First-principles data

## amorphous gallium zinc oxide with an atomic Ga:Zn ratio of 1:1, O atom (bonded to 1 Ga and 2 Zn; 2.13 Å from the defect) at an O vacancy holding two H (charge +2; as one H on metal and a hydroxyl; the missing O was bonded to 2 Ga and 1 Zn; nearest metals Ga at 1.5 Å, Zn at 2.4 Å, Ga at 2.5 Å, Zn at 3.1 Å and Zn at 3.3 Å)
LAK on r2SCAN geometries results
remark: such values missed their lab check; a learned potential made the glass
quadrupole coupling C_Q of ¹⁷O: 3.76 MHz

## O vacancy near the SiO2 interface on the polar faces of 4H-SiC (model 3), 0.7 Å into the amorphous SiO2 from interface 1, the Si face, (0001), of 4H-SiC against SiO2, total charge 0, reaction: among the atoms of Si-Si + H2, a step that breaks H-H and forms Si-H and Si-H
HISS results
remark: one path at one site in one model; a more direct path may be much lower; not checked against measurements
energy of the transition state relative to the neutral site alone and H2 in the gas: 1.27 eV

## fluorinated bixbyite In2O3(111) (F: 10.1 nm⁻²), etch step *InF3 + HF(g) → *InF3-F + H (on 1 O) (HF splitting its H-F bond), at a site with one In that starts bonded to O at 2.09, O at 2.17, O at 2.29, F at 2.11, F at 2.16 and F at 2.24 Å, 1.78 nm² cell
r2SCAN+rVV10 results
remark: a surface atom is also pulled from its site; the surface has many forms, and lower ones may exist
zero-point correction to the reaction energy (from the separated reactants to the product): 0.11 eV

## SiHCl3 adsorbed on Si-terminated NbSi2(10-12) precovered with 5.2 I per nm², 1.53 nm² cell
rev-vdW-DF2 results
remark: the surface itself rearranges
Cl-Si bond length within the adsorbate: 2.05 Å
Si-H bond length within the adsorbate: 1.48 Å

## P on Cl's site in free-standing monolayer ZrNCl (β)
r2SCAN+rVV10 + SOC results
remark: such values missed their lab check
transition level above valence band (0/-1): 1.82 eV
transition level below conduction band (0/-1): 0.37 eV
transition level relative to the vacuum level (0/-1): -5.13 eV
transition level above valence band (-1/-2): 2.39 eV
transition level below conduction band (-1/-2): -0.20 eV
transition level relative to the vacuum level (-1/-2): -4.56 eV

## ZB gallium arsenide, interstitial lithium adjacent to carbon on the arsenic site, charge 0, C3v symmetry, local vibrational mode: the 4th highest of 4
r2SCAN meta-GGA results
harmonic wavenumber: 367 cm-1
harmonic wavenumber (⁶Li in place of ⁷Li at the defect's Li): 391 cm-1

## 4H-SiC [P63mc], Mg on Si's site next to Ti on Si's site, 4H polytype, charge -1, spin 1/2, on the quasi-cubic site of Si and the quasi-cubic site of Si, about C1 symmetry, nucleus: C with 3 Si at 1.81 to 1.82 Å and 1 Mg at 2.07 Å, 3.47 Å from the atom with the most spin
r2SCAN on HSE06 geometries results
remark: in a test radical the isotropic part was over 25% off the all-electron value
isotropic ¹³C hyperfine coupling a: 5.49 MHz
axial ¹³C hyperfine coupling b (A∥ = a + 2b): 4.31 MHz

## diffusion of the interstitial H along the coincidence interface of RuAl(110) with O-terminated α-quartz SiO2(0001), 10:6 supercell match, relative rotation 0°, with the strain (1.1% and -1%) applied to SiO2
r2SCAN meta-GGA results
remark: this method missed its lab check; an idealized interface; some host atoms leave their sites in the lowest form; the host has moments that may be an artifact; not relaxed in its magnetic state; the interface was relaxed in a higher electronic state
migration barrier (along [001]): 1.23 eV
migration barrier (along [1-10]): 1.02 eV
migration barrier in the easiest direction minus the bulk's: 0.83 eV
migration barrier in the easiest direction minus the bulk's, plus the segregation energy: -0.34 eV

## β-Si3N4(0001) functionalized with NH2 at 6.0/nm² and NH at 6.0/nm², band of the symmetric C-H stretch of CH2 bonded to two C (one mode per cell) at the reacting site after the step N-H* + Si(nPr)(OMe)3 → N-Si(nPr)(OMe)2* + MeOH, 1.5 nm² supercell
r2SCAN+rVV10 results
remark: the product may have lower forms
mean length of the stretching bonds: 1.096 Å
Cartesian force constant between the bond's two atoms (along the bond): 28.8 eV/Å²

## amorphous multicomponent oxide with In, Ga and Zn cations in a mole ratio of 3:2:1, O atom (bonded to 2 In and 1 Ga; 2.93 Å from the defect) at an O vacancy holding one H (charge -1; as H on metal; the missing O was bonded to 1 In, 1 Ga and 1 Zn; nearest metals In at 1.7 Å, Ga at 1.8 Å, Ga at 2.7 Å, Ga at 3.1 Å and In at 3.7 Å)
LAK on r2SCAN geometries results
remark: such values missed their lab check; a learned potential made the glass; metals trap two of the electrons, and in HSE06 such forms are almost never as stable as charge +1; includes a lasting rearrangement of the glass
quadrupole coupling C_Q of ¹⁷O: 3.88 MHz

## third transition state in the aqueous cleavage of the Si-N bond of SiCl(OH)2-NHSiH3 (a cluster model of nitride with leftover Cl) by F⁻ with NH4⁺, 3 further explicit waters, etchant at 1 mol/L, its parts already together, associative path; at this point: H transfer
B3LYP-D4/C-PCM results
Si-N distance (bond to the leaving group): 2.044 Å
magnitude of the imaginary frequency: 594 cm-1

## HCO on Cp-precovered Ir(111) (1.9 Cp/nm²), 1.61 nm² surface supercell
optB88-vdW//rev-vdW-DF2 results
remark: the same calculation in rev-vdW-DF2 missed its lab check on clean surfaces; the layer has a lower arrangement that the search missed
formation energy (against CH4(g), H2O(g) and H2(g)): 1.18 eV